| Compound | Space group | Method | Curie temperature [K] | Mean field temperature [K] | Curie Weiss temperature [K] | Magnon bandwidth [meV] | Spin wave stiffness [meV Å²] | Exchange stiffness [pJ/m] |
|---|---|---|---|---|---|---|---|---|
| monoclinic Sc$_2$Mn$_3$Ru | No. 12 | r2SCAN | 586 | 1110 | -1200 | 318 | 860 | 8.7 |